ScZrW4 in No. 216
functional: PET-OMAD-S (machine-learned potential)
lowest q = 0 optical phonon frequency ν_opt (minus sign if imaginary): 139.8 cm⁻¹

InGaY2N4 in No. 160, +1.2% [11-20] uniaxial strain
functional: r²SCAN
lowest q = 0 optical phonon frequency ν_opt (minus sign if imaginary): 42.18 cm⁻¹

ZnAl2HfN4 in No. 121
functional: HSE
lowest q = 0 optical phonon frequency ν_opt (minus sign if imaginary): 170.1 cm⁻¹

LiRhS2 in P-3m1
functional: GGA-PBEsol
lowest q = 0 optical phonon frequency ν_opt (minus sign if imaginary): 186.5 cm⁻¹

magnesium oxide in No. 136
functional: SOGGA
lowest q = 0 optical phonon frequency ν_opt (minus sign if imaginary): 101.4 cm⁻¹
orientationally averaged electronic relative permittivity εr,∞: 2.984
direction-averaged n(0): 1.727
linear birefringence (e-ray index minus o-ray index): -0.019
experimental value: MgO (Fm-3m): refractive index 1.74 (at 589 nm); MgO (NaCl type, Fm-3m): electronic permittivity 3

In2Al2NP3 in No. 25
functional: rVV10
lowest q = 0 optical phonon frequency ν_opt (minus sign if imaginary): 66.49 cm⁻¹

LiZrCu4 in No. 216, sheared by +4.5% between the [110] and [001] axes
functional: PET-MAD-S 1.6 (machine-learned potential)
lowest q = 0 optical phonon frequency ν_opt (minus sign if imaginary): 115.5 cm⁻¹

cubic strontium fluoride in No. 225, sheared by +4.5% between the [001] and [110] axes
functional: r²SCAN
lowest q = 0 optical phonon frequency ν_opt (minus sign if imaginary): 210.3 cm⁻¹
average κL at room temperature: 9.602 W/(m K)
orientation-averaged phonon thermal conductivity at room temperature for isotopically pure material: 9.619 W/(m K)
experimental value: unstrained SrF2 (Fm-3m): thermal conductivity 10 W/(m K)

bismuth niobate in No. 36
functional: GGA-PBEsol
lowest q = 0 optical phonon frequency ν_opt (minus sign if imaginary): -86.82 cm⁻¹
orientationally averaged electronic relative permittivity εr,∞: 6.606
direction-averaged n(0): 2.570

In3BN2P2 in No. 115, biaxial ε∥ = +1.5%, (001) plane
functional: HSE
lowest q = 0 optical phonon frequency ν_opt (minus sign if imaginary): 78.86 cm⁻¹

Zr3STe3Se2 in No. 1
functional: r2SCAN+D3(BJ)
lowest q = 0 optical phonon frequency ν_opt (minus sign if imaginary): 66.60 cm⁻¹

SrCuAgGeS3Se in No. 1, at 4 gigapascals
functional: r²SCAN
lowest q = 0 optical phonon frequency ν_opt (minus sign if imaginary): 32.58 cm⁻¹

Ba3Sc4O9 in No. 148, biaxial ε∥ = +3%, (11-20) plane
functional: GGA-PBEsol
lowest q = 0 optical phonon frequency ν_opt (minus sign if imaginary): 20.19 cm⁻¹
orientationally averaged electronic relative permittivity εr,∞: 4.721
direction-averaged n(0): 2.173

nickel(II) telluride in No. 166
functional: DFT-LDA
lowest q = 0 optical phonon frequency ν_opt (minus sign if imaginary): 86.41 cm⁻¹

CeCuGe in No. 194, biaxial ε∥ = -0.8%, (0001) plane
functional: PET-OMat-S (machine-learned potential)
lowest q = 0 optical phonon frequency ν_opt (minus sign if imaginary): 57.81 cm⁻¹

BaPt3Ni2 in P6/mmm
functional: r²SCAN
lowest q = 0 optical phonon frequency ν_opt (minus sign if imaginary): 85.98 cm⁻¹